[r²SCAN+rVV10] Cd2SnAs2 (P-3m1), (01-12) surface: surface energy = 0.59 J m⁻²
[DFT-r2SCAN] ThHf2Fe9 (#194), (0001) surface plane: surface energy = 2.06 J m⁻²
[r²SCAN+U] Sr3Ni2O6 (#167): ΔHf = -2.21 eV per atom
[DFT-r2SCAN] Ga2IrO5 (#14) (remark: the magnetic order is undecided): largest atomic magnetic moment = 0.14 μB, net magnetization = 0.04 T, abs((N_↑ − N_↓)/(N_↑ + N_↓)) at EF = 3 %, energy gain of the FM state over the most stable alternative spin configuration = 0.0 meV per magnetic atom